Simulation summary

PBEsol on HSE06 geometries predicts that a pair made of an In-on-Hf substitution and a N-on-O substitution in monoclinic HfO₂ [No. 14] (charge +1, spin 1/2, on the O site with 3 Hf at a mean 2.08 Å, about C1 symmetry, nucleus: Hf with 6 O at 2.05 to 2.24 Å and 1 N at 2.25 Å, 2.25 Å from the atom with the most spin) has a net spin within the atom's Voronoi cell of -0.003 electrons.
r2SCAN on HSE06 geometries gives a pair made of a C-on-Si antisite defect and a N-on-C substitution in 3C-SiC (3C polytype, charge 0, spin 1/2, about C3v symmetry, nucleus: Si with 4 C at 1.87 to 1.91 Å, 2.66 Å from the atom with the most spin, mean of 3 alike) a net spin within the atom's Voronoi cell of 0.028 electrons.